With HSE06 on r2SCAN geometries, we obtain for an O atom (bonded to 3 Ga; 2.86 Å from the defect) at interstitial H (charge -1; as H on metal; nearest metals Zn at 1.6 Å, Ga at 1.7 Å, Ga at 3.0 Å, Ga at 3.1 Å and Ga at 3.6 Å) in amorphous Ga-Zn oxide (Ga:Zn = 5:1) (remark: such values missed their lab check; a learned potential made the glass; usually not the lowest form at this charge) a ¹⁷O C_Q of 5.68 MHz.
Calculations on an O atom (bonded to 1 In and 2 Ga; 2.15 Å from the defect) at interstitial H (charge +1; as a hydroxyl; nearest metals In at 2.5 Å, In at 2.5 Å, In at 2.6 Å, In at 3.1 Å and Ga at 3.3 Å) in amorphous In-Ga-Zn oxide (In:Ga:Zn = 3:2:1) with LAK on r2SCAN geometries (remark: such values missed their lab check; a learned potential made the glass; the sign means little, as η is near 1) yield a ¹⁷O C_Q of 4.33 MHz.
With DFT-r2SCAN, we obtain for an O atom (bonded to 3 In and 1 Zn; 3.63 Å from the defect) at an O vacancy (charge +2; the missing O was bonded to 2 In and 2 Zn; nearest metals Zn at 2.1 Å, In at 2.4 Å, Zn at 2.5 Å, In at 2.7 Å and In at 3.2 Å) in amorphous In-Zn oxide (In:Zn = 2:1) (remark: such values missed their lab check; a learned potential made the glass) a ¹⁷O C_Q of -1.81 MHz and an electric-field-gradient (EFG) asymmetry η of 0.81.
Calculations on an O atom (bonded to 2 In and 2 Ga; 3.41 Å from the defect) at an O vacancy holding one H (charge -1; as H on metal; the missing O was bonded to 1 In and 2 Ga; nearest metals In at 1.7 Å, Ga at 1.9 Å, Ga at 2.4 Å, In at 3.2 Å and Ga at 3.4 Å) in amorphous In-Ga oxide (In:Ga = 2:1) with LAK on r2SCAN geometries (remark: such values missed their lab check; a learned potential made the glass; it may ionize in a larger cell; metals trap two of the electrons, and in HSE06 such forms are almost never as stable as charge +1) yield a ¹⁷O C_Q of 1.75 MHz.
Calculations on an O atom (bonded to 3 Ga; 3.65 Å from the defect) at interstitial H (charge -1; as H on metal; nearest metals Ga at 1.7 Å, Zn at 1.8 Å, Ga at 2.2 Å, Zn at 3.0 Å and Ga at 3.1 Å) in amorphous Ga-Zn mixed oxide with a molar Ga-to-Zn ratio of 2:1 with DFT-r2SCAN (remark: such values missed their lab check; a learned potential made the glass; usually not the lowest form at this charge; the sign means little, as η is near 1) yield a ¹⁷O C_Q of 4.07 MHz and an electric-field-gradient (EFG) asymmetry η of 0.97.
With HSE06 on r2SCAN geometries, we obtain for an O atom (neighbours Ga at 1.83 Å (which has 4 O), Ga at 1.92 Å (3 O), In at 2.14 Å (6 O); 3.02 Å from the defect) at an O vacancy holding one H (charge -1; as H on metal; the missing O was bonded to 1 In and 2 Ga; nearest metals Ga at 1.3 Å, Ga at 1.8 Å, In at 2.4 Å, Ga at 3.1 Å and Ga at 3.6 Å) in amorphous In-Ga mixed oxide with a molar In-to-Ga ratio of 1:5 (remark: such values missed their lab check; a learned potential made the glass; the structure isn't a minimum in HSE06; it may ionize in a larger cell; metals trap two of the electrons, and in HSE06 such forms are almost never as stable as charge +1) a ¹⁷O C_Q of 3.84 MHz and an electric-field-gradient (EFG) asymmetry η of 0.71.
With HSE06 on r2SCAN geometries, we obtain for an O atom (bonded to 1 In and 2 Ga; 3.14 Å from the defect) at interstitial H (charge +1; as a hydroxyl; nearest metals Ga at 2.6 Å, Ga at 2.6 Å, Ga at 2.7 Å, Ga at 3.1 Å and In at 3.3 Å) in amorphous In-Ga mixed oxide with a molar In-to-Ga ratio of 1:2 (remark: such values missed their lab check; a learned potential made the glass; includes a lasting rearrangement of the glass) a ¹⁷O C_Q of 4.83 MHz.
Calculations on an O atom (bonded to 3 In and 1 Ga; 2.60 Å from the defect) at an O vacancy holding one H (charge -1; as H on metal; the missing O was bonded to 3 In and 1 Ga; nearest metals Ga at 1.7 Å, In at 1.9 Å, In at 2.4 Å, In at 2.5 Å and In at 3.6 Å) in amorphous In-Ga mixed oxide with a molar In-to-Ga ratio of 3:1 with LAK on r2SCAN geometries (remark: such values missed their lab check; a learned potential made the glass; it may ionize in a larger cell; metals trap two of the electrons, and in HSE06 such forms are almost never as stable as charge +1) yield a ¹⁷O C_Q of 1.73 MHz.
With LAK on r2SCAN geometries, we obtain for an O atom (bonded to 2 In and 1 Zn; 3.66 Å from the defect) at an O vacancy with one H 3.6 Å away (charge -1; as H on metal; the missing O was bonded to 2 In and 1 Ga; the metals nearest to the vacant site are Zn at 1.5 Å, In at 1.9 Å, Zn at 2.1 Å, Zn at 2.6 Å and Ga at 3.0 Å) in amorphous InGaZnO4 cooled from the melt at 270 K/ps (remark: such values missed their lab check; a learned potential made the glass; metals trap two of the electrons, and in HSE06 such forms are almost never as stable as charge +1; includes a lasting rearrangement of the glass) a ¹⁷O C_Q of 4.73 MHz.
Calculations on an O atom (bonded to 2 Ga and 1 Zn; 3.62 Å from the defect) at interstitial H (charge -1; as H on metal; nearest metals Zn at 1.6 Å, Zn at 1.8 Å, Ga at 3.1 Å, Ga at 3.2 Å and Zn at 3.3 Å) in amorphous Ga-Zn mixed oxide with a molar Ga-to-Zn ratio of 1:1 with LAK on r2SCAN geometries (remark: such values missed their lab check; a learned potential made the glass; usually not the lowest form at this charge) yield a ¹⁷O C_Q of 4.75 MHz.
With HSE06 on r2SCAN geometries, we obtain for an O atom (bonded to 2 In and 1 Ga; to 2 In and 2 Ga without the defect; 1.95 Å from the defect) at an O vacancy (charge +2; the missing O was bonded to 1 In and 2 Ga; nearest metals In at 2.0 Å, Ga at 2.3 Å, Ga at 2.5 Å, Ga at 3.5 Å and Ga at 3.7 Å) in non-crystalline In–Ga–Zn oxide with [In]:[Ga]:[Zn] = 2:3:1 (remark: such values missed their lab check; a learned potential made the glass; includes a lasting rearrangement of the glass) a ¹⁷O C_Q of 6.31 MHz.